amorphous SiN:H containing 20 at.% hydrogen (modeled as Si44N62H26), reaction Si-N + H2O → Si-OH + H-N of one molecule with one Si-N bond, lowest found in a search over such bonds
functional: rev-vdW-DF2 on r2SCAN+rVV10 geometries
remark: the same calculation in r2SCAN+rVV10 missed its lab check on reaction energies; the glass is a bond-switching model; includes a lasting rearrangement of the glass
reaction energy (from the free gas and the empty glass, negative if favourable): -1.27 eV

α-Al2O3, Ir at an interstitial site (Ir_i), charge -1
functional: DFT (r2SCAN)
Bader charge of Al (one atom 3.6 Å from the defect's centre): 2.50 e

CoH(PF3)2* dissociation to CoH(PF3)* + PF3* on CoSi2(111)-Si
functional: rev-vdW-DF2
Co-P distance in the transition state (breaking bond): 2.61 Å
magnitude of the transition state's imaginary frequency (rigid slab): 67 cm-1
net Bader charge on the adsorbate in the transition state: -0.64 e
zero-point correction to the forward barrier: -0.01 eV

precursor complex for gas-phase formation of Mo(HCOO)(OH)Br2 by addition of MoO2Br2 and HCHO, singlet
functional: ωB97M-V//ωB97X-D3(BJ)
remark: not checked against measurements
enthalpy at 298 K relative to the separated reactants: -31.8 kJ/mol

amorphous In-Zn oxide (In:Zn = 1:2), O atom (neighbours Zn at 1.98 Å (which has 4 O), Zn at 2.02 Å (4 O), Zn at 2.12 Å (4 O), In at 2.15 Å (5 O); 2.67 Å from the defect) at an O vacancy holding two H (charge +1; as two H on metals; the missing O was bonded to 1 In and 3 Zn; nearest metals Zn at 1.7 Å, In at 1.9 Å, Zn at 2.2 Å, Zn at 2.7 Å and In at 3.2 Å)
functional: DFT (r2SCAN)
remark: a learned potential made the glass; this form is never the stable one in HSE06
net s spin on the atom (in its PAW sphere): 0.002 electrons
net p spin on the atom (in its PAW sphere): 0.057 electrons

cubic Ge (Fd-3m), intrinsic-type stacking fault on the (111) plane, with 10×10²⁰ free electrons per cm³
functional: PBEsol on r2SCAN geometries
remark: not checked against measurements
fault energy: 55.4 mJ/m²

splitting of Mo(PF2)2(PF3)2* into co-products Mo(PF2)(PF3)2* and PF2* on the (110) face of molybdenum
functional: harmonic transition-state theory on rev-vdW-DF2
remark: this method missed its lab check on barriers; an earlier saddle may be higher
log10 of the forward rate constant in s⁻¹ (200 °C): 6.4
log10 of the forward rate constant in s⁻¹ (300 °C): 7.5
log10 of the forward rate constant in s⁻¹ (400 °C): 8.3
log10 of the backward rate constant in s⁻¹ (300 °C, per site at unit coverages): 8.3

decomposition of adsorbed CH2NH2 to adsorbed CH2 and adsorbed NH2 on Al/Co-terminated CoAl(110)
functional: r2SCAN+rVV10//rev-vdW-DF2
remark: the same calculation in rev-vdW-DF2 missed its lab check; the slab's lower magnetic state isn't used
activation barrier from the adsorbed reactant: 0.72 eV

cyclo[CH2CH2CH2CH2CH2] on Ru/Si-terminated CsCl-type RuSi(110)
functional: RPBE//rev-vdW-DF2
remark: the same calculation in rev-vdW-DF2 missed its lab check
adsorption energy (negative if bound): 0.32 eV
formation energy (against CH4(g) and H2(g)): 4.43 eV

clean Cu(111) surface, reaction Ru(EtCp)2 → C14H17Ru* + H* (by C-H scission; Ru(EtCp)2 = bis(ethylcyclopentadienyl)ruthenium) at a full inhibitor layer of acetylacetone (enol) (bound by Hacac → C5H7O2* + ½ H2; 2.7 per nm²), less one molecule per cell,, 1.48 nm² cell, gas at 10 Pa
functional: transition-state theory on r2SCAN+rVV10
remark: not checked against measurements; the inhibitors move aside, over an unknown barrier; with estimated vibrations
Arrhenius activation energy of the reaction from the adsorbed state (250 °C): 1.63 eV
log10 of the prefactor of the reaction from the adsorbed state in s⁻¹ (250 °C): 13.9
log10 of the rate constant of the reaction from the adsorbed state in s⁻¹ (250 °C): -1.8
log10 of the reverse rate constant in s⁻¹ (250 °C): 8.5
log10 of the reaction probability per collision (250 °C): -11.2

antipolar orthorhombic (Pbca) ZrO2 where Mo fills 6.25% and charge-compensating vacancies fill 3.12% of the cation sites, stress-free, one quasi-random Zr29Mo2O64 cell
functional: DFT (r2SCAN)
remark: not checked against measurements
energy relative to the polar Pca21 phase: 0.3 meV per formula unit

gas-phase reaction VCp2 + HF → VCpF + CpH
functional: ωB97M(2)//PBE0-D3(BJ)
remark: not checked against measurements
reaction enthalpy at 298 K: 85.5 kJ/mol